Ca2Ni4GaSn3 in P-4m2 by DFT-r2SCAN => reflectance at 450 nm 42 %, reflectance at 550 nm 56 %, reflectance at 633 nm 64 %, reflectance at 650 nm 65 %
Ni2SiP in Pmmn by DFT-r2SCAN => reflectance at 450 nm 48 %, reflectance at 550 nm 50 %, reflectance at 633 nm 54 %, reflectance at 650 nm 54 %
La2Ag2Sn3 in Cmcm by DFT-r2SCAN => reflectance at 450 nm 52 %, reflectance at 550 nm 50 %, reflectance at 633 nm 53 %, reflectance at 650 nm 52 %
Ta<sub>2</sub>TeSe<sub>2</sub> in No. 11 by DFT-r2SCAN => reflectance at 450 nm 38 %, reflectance at 550 nm 36 %, reflectance at 633 nm 34 %, reflectance at 650 nm 34 %
Hf<sub>2</sub>ZnIn in No. 123 by DFT-r2SCAN => reflectance at 450 nm 46 %, reflectance at 550 nm 44 %, reflectance at 633 nm 49 %, reflectance at 650 nm 50 %
Cs<sub>2</sub>Au<sub>2</sub>Tl in No. 15 by DFT-r2SCAN => reflectance at 450 nm 41 %, reflectance at 550 nm 45 %, reflectance at 633 nm 40 %, reflectance at 650 nm 39 %
ScZn<sub>2</sub>Ga in No. 123 by DFT-r2SCAN => reflectance at 450 nm 60 %, reflectance at 550 nm 55 %, reflectance at 633 nm 52 %, reflectance at 650 nm 51 %
MnNp<sub>2</sub>N<sub>3</sub> in No. 71 by DFT-r2SCAN => reflectance at 450 nm 35 %, reflectance at 550 nm 35 %, reflectance at 633 nm 37 %, reflectance at 650 nm 38 %